Calculated properties

| crystal | system | method | remark | Zn 1s BE shift (initial state only) vs. mean Zn BE of the defect-free film [eV] | initial-state Zn 1s core-level binding energy shift relative to the same atom in the defect-free structure [eV] |
|---|---|---|---|---|---|
| low-density a-InGaZnO₄ model with ρ = 4.75 g·cm⁻³ | Zn atom (bonded to 4 O; 1.94 Å from the defect) at an O vacancy (charge +2; the missing O was bonded to 2 In and 2 Zn; nearest metals Zn at 1.9 Å, Zn at 2.3 Å, In at 2.3 Å, In at 3.0 Å and Zn at 3.3 Å) | r2SCAN meta-GGA | not checked against measurements; a learned potential made the glass; the structure isn't a minimum in HSE06; includes a lasting rearrangement of the glass; without the cell's charged background, about 0.2 eV higher per unit of positive charge; with the core hole its sign may differ | 0.30 | 0.16 |